Calculated properties

| Crystal | System | Functional | Remark | W–O distance (attacked atom to leaving atom) [Å] | W(attacked)–Cl(molecule) distance [Å] | Distance d(Cl–H) between the molecule's Cl and the H being transferred [Å] | Internuclear distance r from the migrating H to the leaving-group O [Å] |
|---|---|---|---|---|---|---|---|
| amorphous WO3 | reaction W-O + HCl → W-Cl + H-O of one molecule with one W-O bond, at one 1.69 Å bond picked as typical, with the attacked W bonded to 5 O, and the leaving O to 1 W, in the product | r2SCAN+rVV10 | a learned potential made the glass; its cells are open ones, with large voids; the attacked bond doesn't fully break | 1.88 | 2.38 | 2.47 | 0.97 |